BEEF-vdW on rescaled rev-vdW-DF2 geometries run on Mg-substituted NbSi2(10-12) (Si-terminated, one Si → Mg, site depth 0.4 Å) (remark: the same calculation in rev-vdW-DF2 missed its lab check on pure metals) finished: substitution energy (Mg taken from solid Mg, Si returned to solid Si) = 0.58 eV, segregation energy (from the like site 4.1 Å deep, negative if this site is favored) = -1.06 eV
LAK on r2SCAN geometries run on a-InGaZnO4 (low density, 5.24 g/cc), In atom (with a share of the trapped electrons; neighbours O at 2.12, 2.14 and 2.34 Å; nearest metal Zn at 2.82 Å; 1.46 Å from the defect) at an O vacancy (charge 0; the missing O was bonded to 2 In and 2 Zn; nearest metals In at 1.5 Å, Zn at 2.3 Å, In at 2.3 Å, Zn at 3.3 Å and Ga at 3.4 Å) (remark: such values missed their lab check, which had only other elements; a learned potential made the glass) finished: quadrupole coupling C_Q of ¹¹⁵In = 397 MHz, field-gradient asymmetry η = 0.69
rev-vdW-DF2 on r2SCAN+rVV10 geometries run on one Ir atom on free-standing monolayer 1H-MoS2 with three empty S columns about one ring (remark: the same calculation in r2SCAN+rVV10 missed its lab check; may not be converged) finished: energy relative to the free atom (at the transition state for passing through) = -6.88 eV, energy relative to an adatom on the pristine sheet (at the transition state for passing through) = -3.42 eV
harmonic transition-state theory on r2SCAN+rVV10//rev-vdW-DF2 run on bond scission in CHCC* to give CH* and C2* on Si-terminated CoSi2(111) with a pre-existing O adlayer of 8.1 atoms per nm², 1.12 nm² cell (remark: the same calculation in rev-vdW-DF2 missed its lab check on clean surfaces' barriers; the surface itself rearranges; the layer rearranges into a lower form than its reference; an adsorbed state may be short-lived; the layer has a lower arrangement that the search missed; the barrier may be too high, as the path starts above the reactants' lowest state; counts from the reactant's rearranged layer; the top may be too high, as its layer is in a higher form than the reactant's; the search may have missed a lower arrangement of the layer; may include a further rebuilding of the surface) finished: log10 of the forward rate constant in s⁻¹ (200 °C) = -9.4, log10 of the forward rate constant in s⁻¹ (300 °C) = -5.5, log10 of the forward rate constant in s⁻¹ (400 °C) = -2.8, log10 of the backward rate constant in s⁻¹ (300 °C, per site at unit coverages) = 9.1
ωB97M-V//ωB97X-D3(BJ) run on gas-phase dissociation GeMe2(iPr) → GeMe(iPr) + CH3 (remark: not checked against measurements) finished: bond dissociation energy at 0 K = 2.06 eV
r2SCAN meta-GGA run on B2 nickel monoaluminide (Pm-3m, no. 221), Al-site Pt (remark: not checked against measurements) finished: isotropic principal value of the elastic dipole (positive if it expands the crystal) = 3.0 eV
RPBE + a Boltzmann size-effect model run on L12 Rh3Ta, averaged over orientations, single crystal with fully diffuse surfaces (remark: not checked against measurements; its bulk resistivity comes from a calculation that missed its lab check) finished: square-wire resistivity at 295 K (5 nm wide) = 29.4 μΩ cm, square-wire resistivity at 295 K (10 nm wide) = 19.5 μΩ cm, square-wire resistivity at 295 K (20 nm wide) = 14.4 μΩ cm, square-wire resistivity at 295 K (50 nm wide) = 11.3 μΩ cm
r2SCAN + T-matrix and Boltzmann transport run on aluminum nitride, Al-site Zr, neutral, 1 unpaired electron, 1e20 defects/cm³ (remark: this method missed its lab check; leaves out scattering by the defect's spin or reorientation; the change in the bonds probably reaches beyond the atoms calculated; the force constants are rough) finished: mean phonon-defect scattering rate from the force-constant change alone (2 THz) = 32 ns⁻¹, mean phonon-defect scattering rate from the force-constant change alone (3 THz) = 120 ns⁻¹, mean phonon-defect scattering rate from the force-constant change alone (4 THz) = 54 ns⁻¹, mean phonon-defect scattering rate from the force-constant change alone (6 THz) = 190 ns⁻¹, mean phonon-defect scattering rate from the force-constant change alone (8 THz) = 110 ns⁻¹, mean phonon-defect scattering rate from the force-constant change alone (12 THz) = 98 ns⁻¹
harmonic transition-state theory on rev-vdW-DF2 run on the reaction RuO3(OH)* → RuO4* + H* on Ru(10-15) (remark: this method missed its lab check on barriers) finished: log10 of the forward rate constant in s⁻¹ (200 °C) = 4.2, log10 of the forward rate constant in s⁻¹ (300 °C) = 5.7, log10 of the forward rate constant in s⁻¹ (400 °C) = 6.8, log10 of the backward rate constant in s⁻¹ (300 °C, per site at unit coverages) = 3.7
LC-ωPBE-D3(BJ)/SMD//B3LYP-D4 run on OH⁻ attack on GeH(SiH3)(OH)–H (molecular model of SiGe) in water with rupture of the Ge–H bond, 3 further explicit waters, etchant at 1 mol/L, associative path (remark: this method missed its lab check; rough, as its top isn't a saddle; ωB97M-V's barriers for Ge and SiGe are far above those from measured etch rates) finished: Gibbs energy barrier at 25 °C (largest rise from the reactants or any minimum reached first) = 108.8 kJ/mol, log10 of the Eyring rate per bond in s⁻¹ (25 °C, 1 mol/L of etchant) = -6.3
a collision-limit estimate on ωB97M(2)//PBE0-D3(BJ) run on gas-phase reaction Ca(dmap)2 → Ca(dmap) + dmap, dmap: 1-dimethylamino-2-propoxo (remark: not checked against measurements) finished: log10 of an upper bound on the high-pressure rate constant in s⁻¹ (200 °C) = -30.1, log10 of an upper bound on the high-pressure rate constant in s⁻¹ (300 °C) = -21.2, log10 of an upper bound on the high-pressure rate constant in s⁻¹ (400 °C) = -15.0
transition-state theory on HSE06-D3(BJ)//r2SCAN+rVV10 run on Cl/Si(100)-(2×1) at one Cl per dimer atom, reaction Ru(dmbd)(CO)3 → Ru(dmbd)(CO)2* + CO (Ru(dmbd)(CO)3 = tricarbonyl(2,3-dimethylbutadiene)ruthenium), 1.18 nm² cell, gas at 10 Pa (remark: r2SCAN+rVV10 missed its lab check on sticking probabilities; the saddle may be that of another motion) finished: Arrhenius activation energy of the reaction from the adsorbed state (250 °C) = 1.78 eV, log10 of the rate constant of the reaction from the adsorbed state in s⁻¹ (250 °C) = -3.1, log10 of the reverse rate constant in s⁻¹ (250 °C) = 9.4, log10 of the reaction probability per collision (250 °C) = -16.5
r2SCAN on r2SCAN+rVV10 geometries run on BPSG (Si28B6P4O75 model, Si:B:P = 14:3:2), one HF molecule, at one cell's bottleneck, in a ring of 9 Si, 2 B, 2 P and 13 O atoms, centred 2.33 Å from the nearest atom of the undisturbed glass, closest contact H to O 1.65 Å (remark: not checked against measurements; the glass is a bond-switching model; for the intact gas, which may also react with the glass) finished: barrier to permeation (highest point of the easiest path through the glass, relative to the free gas) = -0.06 eV, barrier to diffusion (highest point of the easiest path through the glass, relative to the lowest site) = 0.70 eV
DFT (PBEsol) run on wurtzite-structure Al0.67Sc0.33N with 50% of its cation sites occupied by Ga, stress-free, one quasi-random Ga24Sc16Al8N48 cell finished: static permittivity perpendicular to c (at fixed strain) = 10.93, static permittivity along c (at fixed strain) = 13.74
r2SCAN meta-GGA run on niobium trialuminide (I4/mmm, no. 139), O at a vacancy trap on the Nb sublattice, O next to 4 Al finished: shortest O-Al distance = 1.99 Å, distance of O from the nearest ideal Nb site (a vacated one) = 1.60 Å
r2SCAN on HSE06 geometries run on ferroelectric orthorhombic hafnium oxide, oxygen divacancy (Va_O–Va_O), charge -1, spin 1/2, on the O site with 4 Hf at a mean 2.18 Å and the O site with 4 Hf at a mean 2.18 Å, about C1 symmetry, nucleus: O with 3 Hf at 2.02 to 2.16 Å, 3.59 Å from the atom with the most spin (remark: this charge is never the stable one; the electron may be partly the host's own; in a test radical the isotropic part was over 25% off the all-electron value) finished: isotropic ¹⁷O hyperfine coupling a = -14.1 MHz, axial ¹⁷O hyperfine coupling b (A∥ = a + 2b) = -3.13 MHz
DD-PBE0 on r2SCAN geometries run on interstitial Al in amorphous MgAl2O4, charge +3, Fermi level at mid-gap, mean over cells' lowest sites (remark: not checked against measurements; a learned potential made the glass) finished: solution energy (against a free Al atom) = -6.58 eV
r2SCAN+rVV10//rev-vdW-DF2 run on dissociation of adsorbed Al(CH3)F into Al(CH3)* and F* on Al-terminated Al3Ti(110) (remark: the same calculation in rev-vdW-DF2 missed its lab check) finished: activation barrier from the adsorbed reactant = 0.60 eV
r2SCAN+rVV10 run on wurtzite-structure AlN with 25% of its cation sites occupied by Sc, (0001) film at +1% biaxial strain, one quasi-random Al36Sc12N48 cell, single domain (remark: not checked against measurements) finished: piezoelectric constant d33,f of a clamped film (along its normal) = 11.45 pm/V
CCSD(T)//ωB97X-D3(BJ) run on the gas-phase dissociative electron attachment e⁻ + TeO2Br2 → TeOBr2⁻ + O (remark: not checked against measurements) finished: thermochemical threshold energy at 0 K = -0.57 eV
ωB97M-V//ωB97X-D3(BJ) run on gas-phase dissociation Ru(allyl)I(CO)3 → RuI(CO)3 + allyl (remark: not checked against measurements) finished: bond dissociation energy at 0 K = 2.51 eV
r2SCAN meta-GGA run on polar orthorhombic (Pca21) ZrO2 with Gd on 6.25% of the cation sites and compensating vacancies on 1.56% of the O sites, (001) film at -1% biaxial strain, one quasi-random Zr30Gd2O63 cell, uniform polarization reversal with oxygen crossing the cation planes, through Pbcm (remark: not checked against measurements) finished: switching barrier = 154.8 meV per formula unit, energy of the reversed state relative to the start, with the dopants left in place = 16.5 meV per formula unit, spontaneous polarization (half the charge switched along c) = 68.4 μC/cm²
PBE0-D3(BJ)/SMD//B3LYP-D4 with no outer waters and a literature proton hydration energy run on acid dissociation [ReO3F(H2O)2] ⇌ [ReO3F(OH)]⁻ + H2O + H⁺ in aqueous solution (remark: the same calculation in ωB97M-V/SMD missed its lab check; the method's mean absolute error on like measurements is 4.1 log units) finished: pKa at 25 °C = -0.8
r2SCAN with semicore states run on a-In-Zn-O (cation ratio In:Zn = 2:1), O atom (bonded to 3 In at 2.04 to 2.15 Å), defect-free, quenched sample 1 (remark: such values missed their lab check; a learned potential made the glass) finished: quadrupole coupling C_Q of ¹⁷O = 4.59 MHz